Calculated properties

r2SCAN+rVV10 predicts that Zn2ScTe4 (C2/m) has a bulk modulus B_0 of 39 GPa. hybrid DFT (HSE06) gives GeSeS (P42/nmc) a calculated E_gap of 1.45 eV. r2SCAN+D4 predicts that NiPtP4 (P-1) has a shear modulus of 80 GPa and an E-modulus of 201 GPa. DFT (r2SCAN) predicts that MoRe3Te2Se4S2 (P1) has a crystal density of 7.84 g/cc, an energy relative to competing phases of 133 meV atom⁻¹ and a cohesive energy (E_coh) of 4.44 eV atom⁻¹. RPBE gives a (10-12) slab of Y2Co3Ga (P63/mmc) a DFT (RPBE) adsorption energy for N* of -1.28 eV. DFT (r2SCAN) predicts that BeAlSiAs3 (C2) has a bulk modulus B_0 of 80 GPa. r2SCAN+rVV10 gives CuSe (P63mc) a bulk modulus B_0 of 79 GPa. r2SCAN+rVV10 predicts that TlGa3(BO3)4 (P2/c) has an electron band mass of 0.66 m_0. DFT (r2SCAN) predicts that a (102) slab of Ba2Sc2O5 (P4/mmm) has a valence band maximum below the vacuum level of 4.60 eV. DFT (r2SCAN) gives RbLiO2 (C2/m) a bulk modulus B_0 of 44 GPa. hybrid DFT (HSE06) gives Si15O8N14 (Pc) a calculated E_gap of 4.98 eV. DFT (r2SCAN) predicts that Mg5Tc2N8 (Pm) has a mean atomic volume of 13.6 Å³/atom.